DFT results

Q: What does DFT (LDA) give for ZnZr<sub>3</sub> [Pmmm] (remark: doubtful)?
A: The avg. Fermi velocity v<sub>F</sub> is 2.853 10⁵ m/s.

Q: What does PET-OMAD-S (machine-learned potential) give for BiVY<sub>2</sub>O<sub>8</sub> [I-4m2] (remark: without LO-TO splitting)?
A: The highest optical phonon frequency at Γ is 853 1/cm.

Task: estimate the r²SCAN-L result for ordered Al<sub>0.75</sub>Ga<sub>0.25</sub>P<sub>0.25</sub>As<sub>0.25</sub>Sb<sub>0.5</sub> [Amm2].
Answer: calculated bandgap 0.56 eV

Q: What does B1WC give for PtFrH [Cmcm]?
A: The volume is 25.9 Å3/atom.

Task: estimate the HISS result for BiTi<sub>2</sub>As<sub>3</sub> [Fmm2].
Answer: calculated bandgap 0.00 eV

Task: estimate the vdW-DF3-opt2 result for Hf2SnS3Se3 [R3].
Answer: ΔE<sub>f</sub> -1.13 eV per atom

Q: What does N12 give for Ni<sub>2</sub>TaSi<sub>2</sub> [I4/mmm] (remark: without LO-TO splitting)?
A: The highest optical phonon frequency at Γ is 550 1/cm.

Q: What does DFT-r2SCAN give for CdSr<sub>2</sub>Sb<sub>2</sub> [Cmc2<sub>1</sub>] (ε_[001] = +1%, uniaxial)?
A: The energy relative to the unstrained structure is 0.283 meV per atom and the σ<sub>uniaxial</sub> (tensile > 0) is 0.270 GPa.

Task: estimate the PET-OMat-S+D3(BJ) (machine-learned potential) result for HgRb<sub>2</sub>O<sub>2</sub> [I4/mmm] (under biaxial strain of -1% in the (110) plane).
Answer: energy relative to the unstrained structure 1.039 meV per atom and average in-plane stress (σ<sub>xx</sub> + σ<sub>yy</sub>)/2 (tensile > 0) -0.721 GPa

Q: What does HISS give for BaZnGa [C2/m] (remark: doubtful: it relaxed to a cell whose proportions differ from the given one's by over 8%)?
A: The volume is 27.1 Å3/atom.

Task: estimate the DFT-r2SCAN result for MgKN<sub>3</sub>O<sub>6</sub> [R3].
Answer: static relative permittivity 7.0

Task: estimate the DFT-r2SCAN result for GaIn<sub>2</sub>P<sub>3</sub> [I-4m2] (under biaxial strain of -2.25% in the (001) plane).
Answer: minimum optical phonon frequency ω<sub>min</sub> at the Γ point (imaginary modes negative) 65.43 1/cm, average lattice thermal conductivity at 300 K 43.02 W/(m·K), lattice thermal conductivity perpendicular to the c axis at 300 K 47.19 W/(m·K) and mean phonon thermal conductivity κ<sub>ph</sub> at 300 K, excluding phonon-isotope scattering 44.15 W/(m·K)